Calculated properties

triclinic TiAlCa2Si2O9F(110) [P1] (terminated by 2 O, with 2 O and Ca2AlTiSi2OF beneath, from the bulk band edges) was studied in DFT-HSE06, where its valence band maximum below the vacuum level equals 8.32 eV. tetragonal CuNb4Si(100) [P4/mcc] (terminated by a half layer of Cu, with Nb beneath) was studied in DFT-r2SCAN, where its Δz of surface Cu (positive away from the slab center) equals 0.01 Å.